GGA-PBEsol gives Hf2Ag in I4/mmm a lattice parameter a of 3.178 Å, a c lattice constant of 11.78 Å, a crystal density of 12.98 g/cc, an average distance from each atom to its closest neighbor of 2.966 Å, a d_min(Ag–first shell) of 2.966 Å and a distance from silver to the furthest atom in its first coordination sphere of 3.178 Å.

GGA-PBEsol predicts that ordered Ta0.5Nb0.5N in P-6m2 has a DOS near E_F (about ±0.4 eV) of 0.096 states/eV per atom and an energy relative to the ordered Pmm2 structure of 0.946 meV per atom.